{"formula": "(21-32)-oriented hexagonal Al5Ba surface", "sg": "P6/mmm", "xc": "r²SCAN+rVV10", "surface energy [J/m2]": 0.9}